First-principles data

At the r2SCAN meta-GGA level, the CaNiSi2(010) surface in Cmcm, orthorhombic (Ni termination above 2 Si and, on the other side, Ca termination above Si) shows a mean surface energy γ of 1.54 J/m^2 and a mean surface stress (f_xx + f_yy)/2 (tension positive) of 0.9 N/m.
At the r2SCAN meta-GGA level, the Hf4AlSi4(11-2) surface in C2/m, monoclinic (Al termination above Si and, on the other side, Si termination above Hf) shows a mean surface energy γ of 1.55 J/m^2 and a mean surface stress (f_xx + f_yy)/2 (tension positive) of 2.0 N/m.
According to r2SCAN meta-GGA, the (101) surface of UCu4Al8 in I4/mmm (ending in Al over Cu2Al2 and, on the other side, ending in Al over UCu2Al2) has a mean surface energy γ of 1.36 J/m^2 and a mean surface stress (f_xx + f_yy)/2 (tension positive) of 1.6 N/m.
According to r2SCAN meta-GGA, the ThZn4(001) surface in I4/mmm, tetragonal (half a plane of Zn termination above Th and, on the other side, half a plane of Zn termination above 2 Zn) has a mean surface energy γ of 1.54 J/m^2 and a mean surface stress (f_xx + f_yy)/2 (tension positive) of 0.3 N/m.
At the r2SCAN meta-GGA level, the Cu2HgSnSe3S(001) surface in Cm, monoclinic (half a plane of Cu termination above SeS and, on the other side, half a plane of Cu termination above 2 Se) shows a mean surface energy γ of 0.29 J/m^2 and a mean surface stress (f_xx + f_yy)/2 (tension positive) of 0.0 N/m.
At the r2SCAN+rVV10 level, the InGa3Sb4(110) surface in P-43m, cubic (Ga2Sb2 termination above InGaSb2 and, on the other side, InGaSb2 termination above Ga2Sb2) shows a mean surface energy γ of 0.63 J/m^2 and a mean surface stress (f_xx + f_yy)/2 (tension positive) of 0.5 N/m.
According to r2SCAN meta-GGA, the (10-11) surface of La7Pt3 in P63mc (ending in Pt over 2 La and, on the other side, ending in 3 La over La) has a mean surface energy γ of 0.92 J/m^2 and a mean surface stress (f_xx + f_yy)/2 (tension positive) of 0.6 N/m.
According to r2SCAN meta-GGA, the (110) surface of Ba2CaWO6 in I4/m (ending in O over CaWO2 and, on the other side, ending in O over 2 Ba) has a mean surface energy γ of 1.04 J/m^2, a filled surface-state position with respect to the VB maximum of 0.69 eV and a mean surface stress (f_xx + f_yy)/2 (tension positive) of 1.0 N/m.
According to r2SCAN meta-GGA, the D03 LaMg3(111) surface (half a plane of Mg termination above La and, on the other side, half a plane of Mg termination above Mg and Mg) has a mean surface energy γ of 1.00 J/m^2 and a mean surface stress (f_xx + f_yy)/2 (tension positive) of 0.6 N/m.
According to r2SCAN meta-GGA, the Sr3Cu3(PO4)4(100) surface in C2/c, monoclinic (Cu termination above O and, on the other side, O termination above Sr) has a mean surface energy γ of 0.77 J/m^2, an onset of empty surface states below the bulk CB edge of 0.48 eV and a mean surface stress (f_xx + f_yy)/2 (tension positive) of -0.2 N/m.
At the r2SCAN meta-GGA level, the epsilon-Cu3Sn(130) surface in Cmcm, orthorhombic (Cu (out of Cu2Sn2) termination above CuSn (out of Cu3Sn), half a plane of Cu, half a plane of Cu2Sn2, Cu2Sn (out of Cu3Sn) and 4 Cu and, on the other side, Cu (out of Cu3Sn) termination above half a plane of Cu2Sn2, half a plane of Cu, 2 Cu (out of Cu3Sn), CuSn2 (out of Cu2Sn2) and Cu3Sn) shows a mean surface energy γ of 1.05 J/m^2 and a mean surface stress (f_xx + f_yy)/2 (tension positive) of 1.5 N/m.
According to r2SCAN meta-GGA, the Ca5Ge3O11(001) surface in P-1, triclinic (half a plane of Ca termination above O and, on the other side, 2 O termination above Ca, half a plane of Ca and Ge) has a mean surface energy γ of 1.10 J/m^2, a filled surface-state position with respect to the VB maximum of 0.50 eV and a mean surface stress (f_xx + f_yy)/2 (tension positive) of 0.4 N/m.